With PBE, we obtain for CuAlO2 in R3m (4.5 GPa) a me* of 0.45 m_e.
With PBEsol, we obtain for Ta2Nb2Si3Ge in Pm a cell volume per atom of 15.9 Å3/atom.
Calculations on fluorite-type NiSi2 ((001) plane strained biaxially by +3%) with GFN1-xTB (tight binding) yield a lowest optical phonon frequency at Γ (imaginary shown as negative) of 134.3 cm^-1.
Calculations on WCo2Cu in P3m1 with r2SCAN yield a density of states within about 0.2 eV of the Fermi energy of 0.856 states/eV per atom, an average vF of 3.122 10⁵ m/s, a spin polarization near the Fermi level of -44.17 % and a maximum local spin moment of 1.987 μB.